{"compound": "wurtzite ZnS containing 41.7 at.% cadmium relative to total cations", "system": "stress-free, one quasi-random Zn28Cd20S48 cell, single domain", "method": "r²SCAN+rVV10", "remark": "not checked against measurements", "piezoelectric modulus e33 [C/m²]": 0.35, "piezoelectric modulus e31 [C/m²]": -0.22, "piezoelectric modulus e15 [C/m²]": -0.18, "e31,f [C/m²]": -0.36}